compound  symmetry  functional  result
KSrYCl6  P-31c  r2SCAN + SOC  spin-orbit-induced spin splitting in the valence band 0.00 meV; linear spin-splitting coefficient for holes 0.00 eV Å; SOC-induced conduction-band spin splitting 0.00 meV; spin-splitting parameter α of the conduction band 0.00 eV Å
MnScBr6  C2/m  hybrid DFT (HSE06)  theoretical smallest valence-to-conduction band separation at the same k-point 0.88 eV